Calculated properties

Calculations on a rhombohedral copper zinc selenide CuZnSe2(11-20) slab (space group No. 160) (7.9-Å-thick slab) with PBE yield a density of states within about 0.2 eV of the Fermi level of 0.602 states/eV per atom.